r2SCAN predicts that orthorhombic Fe3RuAl8 [Immm, no. 71] has a mean distance from Fe to its 14 nearest neighbours of 2.702 Å.